Formula & Space group & Method & Average DOS within approximately ±0.4 eV of the Fermi level [states/eV per atom] \\
\hline
HfTa$_2$Nb$_2$C$_5$ & R$\bar{3}$m & r2SCAN+SOC & 0.281 \\